Calculated properties

According to r²SCAN, La3AsS3 [#11] (+1.6% strain applied along the [001] axis) has a volume per atom of 29 Å³/atom.